First-principles data

layer of (001)-oriented m-HfO2 with an amorphous SiO2 underlayer, Hf atom (bonded to 6 O at 1.90 to 2.42 Å; 2.1 Å from the defect's centre; 1.5 Å into the monoclinic HfO2 from the interface) at an O vacancy (charge 0; 3.4 Å into the monoclinic HfO2 from the interface) in a stack by HSE06 ΔSCF (remark: atoms' shifts narrowly missed their lab check; one small model of the interface; the frozen core made Hf's shifts 21% too large in test molecules) => ΔE_B(Hf 4f) relative to the same atom in the defect-free system -0.87 eV